First-principles data

1. BaMo$_{3}$O$_{10}$ (barium trimolybdate) (P2$_{1}$/c): HSE06 high-frequency dielectric constant 4.11, refr. index 2.03, birefringence 0.217, sub-bandgap reflectance 0.115, electronic polarizability α$_{e}$ 23.6 Å³ per formula unit
2. AlSbO$_{3}$ (R$\bar{3}$): r2SCAN and r2SCAN+rVV10 high-frequency dielectric constant 3.66, ε$_{ion}$ 3.48, refr. index 1.91, birefringence 0.071, sub-bandgap reflectance 0.098, electronic polarizability α$_{e}$ 7.78 Å³ per formula unit
3. Y$_{2}$O$_{2}$(O$_{2}$) (C2/m): r2SCAN high-frequency dielectric constant 3.88, ε$_{ion}$ 7.73, refr. index 1.97, birefringence 0.140, sub-bandgap reflectance 0.107, electronic polarizability α$_{e}$ 9.03 Å³ per formula unit
4. rocksalt-derived Mg$_{2}$NbN$_{3}$ (C2/m): r2SCAN (remark: has imaginary modes) high-frequency dielectric constant 8.35, refr. index 2.89, birefringence 0.454, sub-bandgap reflectance 0.236, electronic polarizability α$_{e}$ 10.6 Å³ per formula unit, frequency of the highest polar LO mode 716 cm-1
5. KBiF₆ (Ia-3): HSE06 high-frequency dielectric constant 2.03, refr. index 1.43, birefringence 0.000, sub-bandgap reflectance 0.031, electronic polarizability α$_{e}$ 8.40 Å³ per formula unit
6. MgCrO$_{3}$ (P$\bar{1}$): HSE06 high-frequency dielectric constant 4.87, refr. index 2.21, birefringence 0.373, sub-bandgap reflectance 0.142, electronic polarizability α$_{e}$ 6.60 Å³ per formula unit
7. Sn$_{5}$O(PO$_{4}$)$_{6}$ (R$\bar{3}$): HSE06 high-frequency dielectric constant 2.51, refr. index 1.58, birefringence 0.027, sub-bandgap reflectance 0.051, electronic polarizability α$_{e}$ 42.8 Å³ per formula unit
8. BaCuFeF$_{7}$ (Cc): HSE06 high-frequency dielectric constant 2.51, refr. index 1.58, birefringence 0.027, sub-bandgap reflectance 0.051, electronic polarizability α$_{e}$ 10.5 Å³ per formula unit